CaY3In2 [Pmma, no. 51], (211) face, outermost layer YIn, subsurface CaY | r2SCAN meta-GGA | E_vac − E_F: 3.4 eV
Zr5AlSn3 [P63/mcm, no. 193], (0001) face, outermost layer Al (out of Zr2Al), subsurface Zr3Sn3 | r2SCAN meta-GGA | E_vac − E_F: 4.2 eV
TiRu3O8 [Immm, no. 71], (110) face, outermost layer O, subsurface RuO2 | r2SCAN meta-GGA | E_vac − E_F: 5.8 eV
YbAu2Si2 [I4/mmm, no. 139], (101) face, outermost layer Au, subsurface Si | r2SCAN meta-GGA | E_vac − E_F: 4.9 eV
InTe [Fm-3m], (111) surface, ending in Te over In | r2SCAN+rVV10 | E_vac − E_F: 5.1 eV
TaNb2Mo3 [P4/mmm], (001) surface, ending in Mo over Ta | r2SCAN meta-GGA | E_vac − E_F: 3.8 eV
Fe3Ga4 [C2/m, no. 12], (11-1) face, outermost layer FeGa, subsurface FeGa and Ga | r2SCAN meta-GGA | E_vac − E_F: 4.1 eV
MgNi6Si6 [P6/mmm, no. 191], (10-10) face, outermost layer 2 Si, subsurface 4 Ni | r2SCAN meta-GGA | E_vac − E_F: 4.7 eV
ScTa4C4 [I4/m, no. 87], (310) face, outermost layer Ta, subsurface ScTa2C4 | r2SCAN meta-GGA | E_vac − E_F: 3.6 eV
Nb2Pt3 [Immm], (001) surface, ending in Pt over Nb | r2SCAN meta-GGA | E_vac − E_F: 5.2 eV
AuCrTe4 [P2/m], (100) surface, ending in Te over Te and AuCr | r2SCAN+rVV10 | E_vac − E_F: 5.5 eV
Ti3Ta3Si4 [Amm2], (011) surface, ending in Si over Ti, Ti, Si, Ta, Si and Ta | r2SCAN meta-GGA | E_vac − E_F: 4.3 eV
NiPtF2 [R-3m, no. 166], (01-111) face, outermost layer F, subsurface Ni | r2SCAN+rVV10 | E_vac − E_F: 5.2 eV
MnCu4In [P63mc, no. 186], (0001) face, outermost layer 3 Cu, subsurface In | r2SCAN meta-GGA | E_vac − E_F: 4.4 eV
Pt5Ga3 [Cmmm, no. 65], (010) face, outermost layer Ga, subsurface 2 Pt | r2SCAN meta-GGA | E_vac − E_F: 4.6 eV
Cu8O7 [Cm, no. 8], (001) face, outermost layer 2 O, subsurface 3 Cu | r2SCAN meta-GGA | E_vac − E_F: 5.3 eV
BaNi2Ge [Pmmn], (001) surface, ending in Ba over Ni2Ge | r2SCAN meta-GGA | E_vac − E_F: 1.6 eV
CaPd2Si2 [I4/mmm, no. 139], (101) face, outermost layer Pd, subsurface Si | r2SCAN meta-GGA | E_vac − E_F: 4.9 eV
VSe5 [Cmcm], (010) surface, ending in 2 Se over Se | r2SCAN+rVV10 | E_vac − E_F: 4.5 eV
Hf3Ge2 [P4/mbm], (110) surface, ending in Hf over 2 Hf | r2SCAN meta-GGA | E_vac − E_F: 4.1 eV
Mn5Ga2B2 [Cmce, no. 64], (001) face, outermost layer B, subsurface 2 Mn | r2SCAN meta-GGA | E_vac − E_F: 4.4 eV
CeCr4Al8 [I4/mmm, no. 139], (110) face, outermost layer 2 Al, subsurface 2 Al and CeCr2 | r2SCAN meta-GGA | E_vac − E_F: 4.5 eV
Au2PdIn [P4/mmm], (100) surface, ending in AuIn over AuPd | r2SCAN meta-GGA | E_vac − E_F: 4.5 eV
IrPt3Si4 [Pm], (001) surface, ending in Si over Pt, Pt, Si, Si and Pt | r2SCAN meta-GGA | E_vac − E_F: 5.0 eV